| Formula | Space group | Theory | Remark | Result |
|---|---|---|---|---|
| P42/mnm NiF2(110) on 4H SiC(10-10) | - | r²SCAN+rVV10 | - | work of separation per unit area 1.91 J/m²; shortest interatomic distance across the interface 1.62 Å; interface dipole potential step ΔV 1.73 eV |
| amorphous Si0.7Al0.3O1.85 on 4H-SiC | - | r²SCAN | a learned potential made the glass | ρ (insulator) 2.29 g cm⁻³; relative permittivity of the insulating film at optical frequencies 2.20 |
| Cd2In3Sn3O12 | I212121 | r²SCAN | - | mass per unit volume 6.99 g cm⁻³; formation energy ΔEcp relative to the most competing phases 48 meV atom⁻¹; cohesive energy Ec 4.34 eV per atom; D(EF) 0.06 per eV per atom |
| Fm-3m InTe(110) on P42/nmc ZrO2(100) | - | r²SCAN+rVV10 with HSE06 band edges | this method failed a lab check: a barrier's change between two metals on one substrate | barrier height ΦBn 1.67 eV; barrier height ΦBp 4.02 eV |
| BaS(100)/CdZnTe2(001) [zincblende (100)] interface | - | r²SCAN+rVV10 with HSE06 band edges | - | ΔEv (film relative to the substrate) -1.19 eV; ΔEc (film relative to the substrate) 0.342 eV |
| hexagonal Co(0001)/Na2Te(111) stack | - | r²SCAN+rVV10 | - | shortest interatomic distance across the interface 2.80 Å; interface dipole potential step ΔV 3.26 eV |
| P2/c InNbO4(110) on R-3m RbHoSe2(10-14) | - | r²SCAN+rVV10 | - | work of separation per unit area 0.700 J/m²; shortest interatomic distance across the interface 2.22 Å; interface dipole potential step ΔV 0.672 eV |
| V5B6 | Amm2 | r²SCAN | - | magnetic moment per atom 0.00 μB per atom |